Zr2SnPtSe8 (P3m1)
functional: BEEF-vdW
energy of formation: -0.8 eV per atom

HfMo2VC4 (I4/mmm)
functional: r2SCAN+D3(BJ)-ATM+SOC
remark: doubtful: it includes the strain energy of another functional's geometry
energy of formation: -0.3 eV per atom

TaTi2N3 (R32, no. 155)
functional: r2SCAN
energy of formation: -1.5 eV per atom

YCuSnS3 (Ama2, no. 40)
functional: optB88-vdW
remark: doubtful: it includes the strain energy of another functional's geometry
energy of formation: -1.2 eV per atom

InGa2Al2N5 (R3m, no. 160)
functional: PET-OMat-S (machine-learned potential)
energy of formation: -0.7 eV per atom

RbLiMgSe2 (I-4m2, no. 119)
functional: PBEsol
energy of formation: -1.3 eV per atom

Ag5In (P-62m, no. 189)
functional: r2SCAN
energy of formation: 0.0 eV per atom

HfCu4Zn (F-43m, no. 216)
functional: r2SCAN
energy of formation: -0.2 eV per atom

Mg2TiZn6 (P6/mmm, no. 191)
functional: LDA
energy of formation: -0.1 eV per atom

MgB2GeO6 (R-3, no. 148)
functional: PBEsol
energy of formation: -2.4 eV per atom

CdAlB4 (Immm, no. 71)
functional: PBEsol+D3
energy of formation: 0.3 eV per atom

IrSF (P3m1, no. 156)
functional: vdW-DF-C09
energy of formation: -1.0 eV per atom

Nb3W5 (C2, no. 5)
functional: SevenNet-l3i5 (machine-learned potential)
energy of formation: -0.1 eV per atom

AuInSe4 (C2/m, no. 12)
functional: MS-B86bl
energy of formation: -0.1 eV per atom

Mg2YAs2 (P-3m1)
functional: PET-OMat-S (machine-learned potential)
energy of formation: -0.8 eV per atom

W2RuPt (Cmmm, no. 65)
functional: optB88-vdW
energy of formation: -0.1 eV per atom

SnPbBe2SeTe3 (Pm, no. 6)
functional: PBEsol
energy of formation: -0.3 eV per atom

Cu5Al (P-62m, no. 189)
functional: r2SCAN+SOC
energy of formation: -0.1 eV per atom

LiHfRhGe (F-43m)
functional: PET-OMAD-S (machine-learned potential)
energy of formation: -0.7 eV per atom

VZrTa2Ge2 (I4mm)
functional: r2SCAN+SOC
energy of formation: -0.4 eV per atom

LiYC (F-43m)
functional: PBEsol
energy of formation: -0.2 eV per atom

Ca2VO3 (Immm, no. 71)
functional: PBEsol
energy of formation: -2.6 eV per atom

K2Na2MgZn3P4 (Fmm2, no. 42)
functional: PET-MAD-S 1.6 (machine-learned potential)
energy of formation: -0.6 eV per atom

ZrTi5W2Zn4 (I4/mmm, no. 139)
functional: r2SCAN
energy of formation: -0.2 eV per atom